{"formula": "amorphous SiO2 with 4.1 OH per nm²", "case": "MoO2Cl2 adsorbed on a full inhibitor layer of benzotriazole (bound by benzotriazole + OH* → C6H4N3* + H2O; 2.1 per nm²), 1.45 nm² cell", "xc": "optB88-vdW//r2SCAN+rVV10", "remark": "not checked against measurements; one patch of a glass that a learned potential made; the slab has a lower form", "non-dissociative adsorption energy (negative if bound) [eV]": -1.14}